In2TeSe (space group Pmn21, #31), isolated sheet, 2L by DFT-LDA → calculated energy band gap 0.8 eV
PdTiSi2 (space group P21/m, #11) by r²SCAN → calculated energy band gap 0.0 eV
SnPbSi3CGe4 (space group Cm), (010) surface, 5.8 Å film by GGA-PBE → calculated energy band gap 0.0 eV
Al2AsSb (space group Cm, #8) by GGA-PBEsol → calculated energy band gap 0.0 eV
Ge4Te3Se, isolated sheet by HSE → calculated energy band gap 1.3 eV
GaInPAs (space group P3m1, #156) by GGA-PBE → calculated energy band gap 0.0 eV
AlIn4P3As2 (space group Cm, #8), (010) facet, 4.2 Å slab by DFT-LDA → calculated energy band gap 1.7 eV
Ag3PdZn4 (space group R-3m) by GGA-PBE → calculated energy band gap 0.0 eV
KCsS (space group F-43m, #216), (110) facet, 8.2 Å slab by PBE+D3(BJ) → calculated energy band gap 1.6 eV
NiPdTe4 (space group C2/m, #12) by vdW-DF-cx → calculated energy band gap 0.0 eV
PtBi2 (space group I4/mmm) by GGA-PBE → calculated energy band gap 0.0 eV [lab value: PtBi2 (β, Pa-3): band gap = 0 eV (a metal, no gap)]
Al3P2As (space group Imm2, #44) by PBE+D3(BJ) → calculated energy band gap 1.4 eV
SnPbSTe (space group R3m, #160), (11-20) facet, 8.6 Å slab by GGA-PBE → calculated energy band gap 0.9 eV
CuPt-ordered InGaP2 (space group R3m) by HSE06@PBE → calculated energy band gap 1.5 eV [lab value: band gap = 1.8 eV (CuPt-ordered, 298 K, spontaneously ordered sample, approximate value)]
Al2NP (space group P3m1, #156), (11-20) facet, 3.5 Å slab by HSE → calculated energy band gap 3.7 eV
Cd2CaAs2 (space group P-3m1, #164), (11-20) facet, 4.5 Å slab by PBE0@PBE → calculated energy band gap 2.2 eV